LaAgSb2 (P4/nmm) / PET-OMAD-S (machine-learned potential) / VRH shear modulus G: 28.71 GPa / Young's modulus E in the Hill approximation: 75.28 GPa / elastic stiffness c11: 108.9 GPa / elastic stiffness c12: 58.09 GPa / elastic stiffness c13: 44.72 GPa / elastic stiffness c33: 90.90 GPa